crystal, symmetry, functional, calculated energy gap [eV]
C8H7N3OS, P21/c, HSE, 2.82
C7H24NNaO5S2, P-1, HSE, 3.81
Ba2LaO6Ta, Fm-3m, HSE, 4.97
Ba5MnN5, C2/m, HSE, 0.56